Simulation summary

r2SCAN predicts that Ir-193 Moessbauer spectrometry of Ir1 Mg3 Pt2 Y3 (P-62m) has a ΔEQ(Ir) of 0.89 mm/s, an Ir-site Vzz of 5.77 ×10²¹ V/m² and a (Vxx − Vyy)/Vzz at the Ir site of 0.00.
r2SCAN+SOC predicts that Al1 Fe1 Ga1 Ni1 (Pmmm) has a magnetocrystalline anisotropy constant of 0.096 MJ/m³ and a magnetic anisotropy energy (MAE) of 0.029 meV per magnetic atom.
r2SCAN+rVV10 with HSE06 band edges predicts that monolayer BiOCl on NbS2 (remark: this method failed a lab check: a barrier's change between two contacts, against spectra) has a Schottky barrier to the conduction band of 1.449 eV.
r2SCAN with HSE06's shift gives melt-quenched amorphous Sb21Se65Te14 a calculated Tauc gap of 1.252 eV and a real part of the refractive index at 1550 nm of 3.119.
r2SCAN+SOC gives Fe2 Pt3 Zn1 (P4/mmm) a magnetocrystalline anisotropy constant of 3.45 MJ/m³, a magnetic anisotropy energy (MAE) of 0.90 meV per magnetic atom, an anisotropy field of 8.6 T, a magnetic hardness parameter κ of 2.06 and a theoretical limit of the magnetic energy product (BH)_max of 203 kJ/m³.
r2SCAN predicts that the 193Ir Mössbauer spectrum of YIrGa3 (Pm-3m) has a ΔEQ(Ir) of 1.81 mm/s, an Ir-site Vzz of 11.7 ×10²¹ V/m² and a (Vxx − Vyy)/Vzz at the Ir site of 0.00.
r2SCAN gives Bi1 Ge2 Sr5 (I4/mcm) a per-atom electron population of the occupied Bi(6p) states of 4.9 and a normalized first moment of the occupied Bi 6p projected density of states about the VBM of -2.19 eV.
r2SCAN+rVV10 predicts that the BaSrTi2O6(100) [perovskite (110)]/cubic GaN(110) interface has a dipole-induced potential shift at the interface of -0.90 eV.
r2SCAN shifted to the HSE06 gap predicts that B2 Bi1 Ca1 O6 (R-3) has a calculated absorption onset energy minus bandgap of 0.29 eV, a threshold energy for direct absorption of 10 per micrometer of 1.28 eV, a direct absorption coefficient at 589 nm of 1.5 per μm and an ideal PCE at 0.5 μm absorber thickness (direct transitions only) of 8.9 %.
r2SCAN+rVV10 predicts that P4/nmm Ba2OTe(001) on Ia-3 In2O3(100) has an interface separation energy of 0.65 J/m2 and a dipole-induced potential shift at the interface of -1.99 eV.
r2SCAN+rVV10 predicts that Hg4 Mn1 Te5 (I-4) has a Hg-site Vzz of -1.61 ×10²¹ V/m², a (Vxx − Vyy)/Vzz at the Hg site of 0.52, an unsigned quadrupole coupling constant (QCC) of Hg of 15.1 MHz and a highest NQR transition frequency for Hg of 7.87 MHz.
r2SCAN+rVV10 gives the 197Au Mössbauer spectrum of FrAuS (Cmcm) a ΔEQ(Au) of -6.02 mm/s, an Au-site Vzz of -56.6 ×10²¹ V/m² and a (Vxx − Vyy)/Vzz at the Au site of 0.13.
r2SCAN+SOC predicts that Ag1 Mn1 P1 Sr1 (P4/nmm) has a Mn orbital moment for magnetization along the c axis of 0.011 Bohr magnetons and an orbital contribution to the Mn magnetic moment with spins oriented along the a axis of 0.014 Bohr magnetons.
r2SCAN+SOC predicts that Pt6 Rh1 Sn1 (P4/mmm) has a magnetocrystalline anisotropy constant of -1.60 MJ/m³ and a magnetic anisotropy energy (MAE) of -1.3 meV per magnetic atom.
r2SCAN+SOC predicts that Cu1 Mn1 Pt2 (P4/mmm) has a Mn orbital moment for magnetization along the c axis of 0.032 Bohr magnetons, a Pt orbital moment for magnetization along the c axis of -0.003 Bohr magnetons, an orbital contribution to the Mn magnetic moment with spins oriented along the a axis of 0.036 Bohr magnetons and an orbital contribution to the Pt magnetic moment with spins oriented along the a axis of -0.004 Bohr magnetons.
r2SCAN predicts that Ir-193 Moessbauer spectrometry of Ir1 Ni3 Rh1 (P-1) has a ΔEQ(Ir) of 0.43 mm/s, an Ir-site Vzz of 2.76 ×10²¹ V/m² and a (Vxx − Vyy)/Vzz at the Ir site of 0.33.